Calculated properties

When the RhNiAl2(110) surface (Fm-3m, No. 225) (16.6 Å thick) is calculated with PBEsol, the density of states N(E) averaged over approximately EF ± 0.2 eV is 0.547 states/eV per atom.